Simulation summary

a-InGaZnO4 at a low density of 5.53 g/cm³, In atom (bonded to 5 O and 1 H; to 5 O without the defect; 2.07 Å from the defect) at an O vacancy holding one H (charge +1; as H on metal; the missing O was bonded to 3 In and 1 Ga; nearest metals Ga at 1.9 Å, In at 2.2 Å, In at 2.4 Å, In at 2.6 Å and Zn at 3.3 Å) by r²SCAN (remark: not checked against measurements; a learned potential made the glass; includes a lasting rearrangement of the glass; without the cell's charged background, about 0.2 eV higher per unit of positive charge; with the core hole its sign may differ) => In 1s XPS binding energy shift (initial-state approximation) referenced to the mean of all In sites in the defect-free film -0.11 eV, initial-state indium 1s core-electron binding energy minus that of the same atom without the defect 0.14 eV